compound; symmetry; system; method; remark; result
Nb2VPt; #131; vanadium-site hafnium (Hf_V), substitution level 1/8; PBEsol; doubtful; "cell parameter a 5.065 Å; lattice parameter c 5.021 Å; mean dopant–neighbour distance over the 14 closest atoms 2.988 Å; volumetric strain based on volume per atom 1.466 %"
MgLa2; Fmmm; -; r2SCAN; -; "cell parameter a 5.681 Å; b 5.694 Å; lattice parameter c 12.35 Å; mass density 5.022 g/cm3; nearest-neighbor distance averaged over all atoms 3.424 Å; average bond length from La to its 14 closest atoms 3.761 Å"
Ta2VO6; #136; tantalum-site ruthenium (Ru_Ta), substitution level 1/8; r2SCAN; not the ground state; "cell parameter a 4.733 Å; lattice parameter c 9.047 Å; mean dopant–neighbour distance over the 6 closest atoms 2.057 Å; volumetric strain based on volume per atom -2.329 %"
IrRh4Al5; #123; -; r2SCAN; -; "cell parameter a 2.979 Å; lattice parameter c 14.91 Å"